Calculated properties

amorphous In80Al13Zn7 oxide by r2SCAN+rVV10 (remark: a learned potential made the glass) → high-frequency relative permittivity (ε_∞) 4.33, static dielectric constant 15.7
amorphous Ta80Hf20 oxide by r2SCAN+rVV10 (remark: a learned potential made the glass) → high-frequency relative permittivity (ε_∞) 4.26, static dielectric constant 18.3